Within r2SCAN+rVV10, the reaction AlMe3 → AlMe2* + Me* (dissociative adsorption) on bare Cu2O(111) (lateral cell size 1.24 nm²) (remark: the reference surface relaxed to a lower form; the saddle covers only part of the step; so low a frequency is only rough) is found to have a lower bound on the transition state's imaginary frequency of 121 cm-1.